crystal	space group	case	method	remark	strain perpendicular to the (11-20) plane [%]
W6MoN7	P-6m2	+1% biaxial strain in the (11-20) plane	GGA-PBEsol	-	-0.688
wurtzite mercuric telluride	P63mc	ε_biax = +1.2% in the (11-20) plane	GGA-PBE	-	-1.099
trigonal indium yttrium scandium nitride (In4YSc3N8)	P3m1	ε_biax = -1% in the (11-20) plane	r²SCAN	-	1.080
trigonal titanium niobium vanadium nitride (TiNbVN3)	P3m1	ε_biax = -0.8% in the (11-20) plane	GGA-PBE	-	0.444
trigonal titanium niobium molybdenum nitride (TiNb2MoN4)	P3m1	ε_biax = +1% in the (11-20) plane	r²SCAN	-	-0.672
ZrWC	P3m1	-2.25% biaxial strain in the (11-20) plane	r²SCAN	-	1.742
wurtzite cadmium telluride	P63mc	ε_biax = -2% in the (11-20) plane	GGA-PBEsol	-	2.246
MgZnO2	P3m1	-1.5% biaxial strain in the (11-20) plane	GGA-PBE	-	1.577
trigonal CrNbCN	P3m1	ε_biax = +2% in the (11-20) plane	GGA-PBE	-	-1.249
Ta4CN	P312	+0.8% biaxial strain in the (11-20) plane	GGA-PBEsol	-	-0.702
rhombohedral InAgAsI	R3m	ε_biax = -1.5% in the (11-20) plane	LDA	-	1.468
rhombohedral chromium iron oxide (CrFeO3)	R32	ε_biax = +2.25% in the (11-20) plane	GGA-PBE	-	-1.997
trigonal Ag-Pd-Au-In compound AgPd2AuIn2	P3m1	ε_biax = +0.8% in the (11-20) plane	GGA-PBEsol	-	-0.869
trigonal Sn2PbSSe2	P-3m1	ε_biax = -3.6% in the (11-20) plane	GGA-PBEsol	-	2.899
hexagonal molybdenum tungsten nitride (MoW2N3)	P-62c	ε_biax = +2% in the (11-20) plane	GGA-PBEsol	-	-1.349
trigonal yttrium lutetium oxide (YLuO3)	P3m1	ε_biax = -1% in the (11-20) plane	GGA-PBE	-	0.976
trigonal yttrium oxide sulfide	-	ε_biax = +2% in the (11-20) plane	GGA-PBE	-	-1.506
Mg6AlSn	P-6m2	+1.5% biaxial strain in the (11-20) plane	GGA-PBE	-	-1.109
CrTiNbN3	P3m1	-1% biaxial strain in the (11-20) plane	GGA-PBEsol	-	0.705
hexagonal Ca-Cu compound CaCu5	P6/mmm	ε_biax = -0.5% in the (11-20) plane	GGA-PBEsol	doubtful	0.612
trigonal Cd3BeS2Se2	P3m1	ε_biax = -0.5% in the (11-20) plane	GGA-PBEsol	-	0.591
hexagonal lutetium gallium oxide (LuGaO3)	P63/mmc	ε_biax = -2.4% in the (11-20) plane	GGA-PBE	-	2.569
hexagonal lithium zinc carbide (LiZnC12)	P6/mmm	ε_biax = -1.6% in the (11-20) plane	GGA-PBE	-	0.259
trigonal magnesium cadmium mercury selenide (MgCdHgSe3)	P3m1	ε_biax = +1.6% in the (11-20) plane	r²SCAN	-	-1.512